Calculated properties

Q: What does r²SCAN+D3(BJ) give for Hf₂ZrTi₂S₁₀ in P3̄m1?
A: The cell length a is 3.558 Å and the unit cell dimension c is 28.94 Å.

Task: estimate the GGA-PBEsol result for ZrNbRu₂ in Fm3̄m.
Answer: average volume per atom 16.1 Å³ per atom

Q: What does r²SCAN give for the point defect Zr(Y) in YHOS in P2₁/m (1 of 8 replaced)?
A: The total spin moment per cell is 1 μ_B and the highest spin moment of any atom is 0.451 μ_B.

Q: What does r²SCAN give for Mg4Au3Cu in R-3m?
A: The average volume per atom is 17.0 Å³ per atom.

Q: What does GGA-PBEsol give for Sn4Cd3HgS8 in P-3m1 (remark: doubtful: the cell and its end members may not have kept one structure)?
A: The mixing energy relative to SnHgS₂ and SnCdS₂ in the P3̄m1 structure is 185.7 meV/atom.

Q: What does r²SCAN give for the (11-20) surface of Pb3Sn2S2Se3 in R3m (8.4 Å film) (remark: doubtful: the cells may differ in a second way, such as a distortion that only some of them made, so their differences needn't come from the stated change)?
A: The EA is 3.32 eV.

Task: estimate the r²SCAN result for the (010) surface of ZrTiPt2Si2 in Pmc21 (22.3 Å film).
Answer: E_vac − EF 3.84 eV

Task: estimate the r²SCAN+rVV10+SOC result for Sn substituting for Ga in Co2Ga2Ge in P-3m1 (1 in 12).
Answer: density of states N(E) averaged over approximately EF ± 0.4 eV 0.591 states/eV per atom